Simulation summary

r2SCAN predicts that ScAgGe (space group P-62m) has a density of states within about 0.2 eV of the Fermi level of 0.160 states/eV per atom. PBE gives the (100) surface of ThCr2Si2-type BaPd2As2 (space group I4/mmm) (4.5 Å film) a density of states within about 0.2 eV of the Fermi level of 0.528 states/eV per atom. PBEsol gives SnCu2Ag (space group Pmn21) a density of states within about 0.2 eV of the Fermi level of 0.287 states/eV per atom. PBEsol gives the (110) surface plane of Mn (space group Fm-3m) (13.5 Å thick) (remark: doubtful) a density of states within about 0.2 eV of the Fermi level of 1.417 states/eV per atom. PBE gives the (0001) surface plane of hcp Ag (space group P63/mmc) (9.6 Å thick) a density of states within about 0.2 eV of the Fermi level of 0.308 states/eV per atom. PBE gives the (110) surface plane of Au4Cr (space group I4/m) (13.8 Å thick) a density of states within about 0.2 eV of the Fermi level of 0.465 states/eV per atom and a spin polarisation near the Fermi level of 32.26 %. PBEsol gives AgCo (space group P-6m2) a density of states within about 0.2 eV of the Fermi level of 1.144 states/eV per atom, a mean Fermi velocity of 3.046 10⁵ m/s, a spin polarisation near the Fermi level of -73.09 % and a largest spin moment on one atom of 1.778 μB. optB88-vdW gives 1T-TiSe2 a density of states within about 0.2 eV of the Fermi level of 0.306 states/eV per atom and a mean Fermi velocity of 3.291 10⁵ m/s. rev-vdW-DF2 predicts that a 2D sheet of Bi2CoSe4 (space group R-3m) (2 monolayers) has a density of states within about 0.2 eV of the Fermi level of 0.355 states/eV per atom, a spin polarisation near the Fermi level of 79.30 % and a largest spin moment on one atom of 0.869 μB. PBE gives orthorhombic PdGe a density of states within about 0.2 eV of the Fermi level of 0.238 states/eV per atom. LDA gives WPdO4 (space group Cmmm) (remark: doubtful) a density of states within about 0.2 eV of the Fermi level of 0.345 states/eV per atom. PBE gives the (001) surface of InTe (space group Fm-3m) (9.4 Å film) a density of states within about 0.2 eV of the Fermi level of 0.438 states/eV per atom.